formula, symmetry, case, theory, remark, surface formation energy [J/m²], observed
HfZrO4, P21/m, "(010) surface, 7.2 Å film", CHGNet 0.3.0+D3(BJ) (machine-learned potential), -, 1.2, -
orthorhombic Ga3PAs2(010), Imm2, 12.0 Å film, r2SCAN, doubtful: it includes the strain energy of another functional's geometry, 0.7, -
LiTiO2, P4/mmm, "(110) surface, 10.5 Å film", MACE-MPA-0 (machine-learned potential), -, 0.5, -
tetragonal TiGeSb(100), P4/nmm, 9.2 Å film, SevenNet-0 (machine-learned potential), -, 1.0, -
CaIn2, P63/mmc, "(11-20) surface, 7.3 Å film", LDA, doubtful: it includes the strain energy of another functional's geometry, 1.0, -
sinoite (Si2N2O), -, "(110) facet, 4.7 Å film", PBE+D3(BJ), doubtful: it includes the strain energy of another functional's geometry, 2.0, -
beta-Ge3N4(0001), P63/m, 7.8 Å film, LDA, doubtful: it includes the strain energy of another functional's geometry, 2.4, -
monoclinic NiRuSi2(001), P21, 13.7 Å film, PET-OMat-S+D3(BJ) (machine-learned potential), -, 2.6, -
tetragonal WGe2(001), I4/mmm, 4.1 Å film, PET-MAD-S 1.6 (machine-learned potential), -, 1.4, -
tetragonal CuLaOSe(100), P4/nmm, 4.1 Å film, PBEsol, doubtful: it includes the strain energy of another functional's geometry, 0.7, -
trigonal Al3Sb2As(11-20), P3m1, 6.4 Å film, SCAN, doubtful: it includes the strain energy of another functional's geometry, 0.7, -
rhombohedral NbNaO3(11-20), R3c, 5.5 Å film, LDA, doubtful: it includes the strain energy of another functional's geometry, 1.0, -
rock salt BiSc(001), Fm-3m, 11.9 Å film, BLYP, -, 0.3, -
GaAlO3, R-3, "(0001) surface, 17.9 Å film", LDA, doubtful: it includes the strain energy of another functional's geometry, 1.2, -
HfTiSi2, Pmc21, "(010) surface, 5.1 Å film", PBE, doubtful: it includes the strain energy of another functional's geometry, 2.4, -
rhombohedral Mo2N(11-20), R-3m, 4.4 Å film, PET-OMat-S (machine-learned potential), -, 2.5, -
orthorhombic ZnHgCdTe3(100), Imm2, 4.5 Å film, PBEsol, -, 0.2, -
hexagonal LaSr(11-20), P-6m2, 5.8 Å film, optB88-vdW, doubtful: it includes the strain energy of another functional's geometry, 0.8, -
K4SeTe, R-3m, "(11-20) surface, 5.6 Å film", MACE-MPA-0 (machine-learned potential), -, 0.2, -
cubic ZrC(001), -, 14.1 Å film, PBE, -, 1.6, ZrC (Fm-3m): mean surface energy = 0.9 J/m²
RhCo, Pmmn, "(100) surface, 5.2 Å film", LDA, -, 3.1, -
trigonal PtTe2(11-20), P-3m1, 10.1 Å film, PBE, -, 0.7, -
body-centered tetragonal In(100), -, 3.8 Å film, PET-OMat-S (machine-learned potential), doubtful, 0.5, In (I4/mmm): mean surface energy = 0.63 J/m² (generally measured just below the melting point)
cubic CuNi(110), Pm-3m, 4.0 Å film, MACE-MPA-0 (machine-learned potential), -, 1.4, -